We ran LDA on Zn3FeZr2 (space group P6_3/mmc, no. 194) (remark: doubtful) and found that its largest local spin magnetic moment μ_spin is 1.250 μB. We ran PET-MAD-S 1.6 (machine-learned potential) on IrLaMgGe2 (space group I-4m2, no. 119) (+1.2% uniaxial strain along [001]) and found that its energy relative to the unstrained structure is 0.506 meV per atom and its uniaxial stress (tension positive) is 0.720 GPa. We ran r²SCAN on Nb2MoO8 (space group Cmm2) and found that its volume per atom is 14.0 Å3/atom. We ran r²SCAN on Sn4Al2Sr3 (space group C2/m, no. 12) and found that its formation enthalpy is -0.56 eV per atom. When ZrVCu2Pb4 (space group P4mm) is calculated with GGA-PBEsol, the formation enthalpy is 0.19 eV per atom. When V4HfC5 (space group R-3m, no. 166) is calculated with r²SCAN, the formation enthalpy is -0.65 eV per atom. When Mo3NbTa2 (space group I4/mmm, no. 139) (I4/mmm order with 67% unlike pairs) is calculated with r²SCAN, the mass per unit volume is 12.32 g/cm3, the average nearest-neighbor distance ⟨d_NN⟩ is 2.785 angstrom, the unit-cell parameter a is 4.549 angstrom and the lattice parameter c is 19.35 angstrom. When In6PAs5 (space group R3) is calculated with GFN1-xTB (tight binding), the c44 is 12.41 GPa, the isotropic Poisson ratio (VRH) is 0.366, the H_V (empirical estimate) is 2.415 GPa, the v_L (polycrystal) is 3.720 km/s, the polycrystalline shear wave velocity is 1.712 km/s and the Debye temperature (elastic) is 189.7 K. We ran r²SCAN on BiMnKCl6 (space group P312, no. 149) and found that its formation enthalpy is -1.57 eV per atom. When GaAl5N5As (space group P1, no. 1) is calculated with r2SCAN+D4+SOC, the volume per atom is 12.1 Å3/atom. When Sn3Ag3Y3SrBa2 (space group Imm2, no. 44) is calculated with r2SCAN+rVV10, the volume per atom is 29.0 Å3/atom. We ran WC on LaZn2 (space group Fd-3m, no. 227) (remark: doubtful: the average over energy may be far from the value at the Fermi level itself, and can even change the other way) and found that its mean density of states in a window of roughly ±0.2 eV centred on E_F is 0.460 states/eV per atom.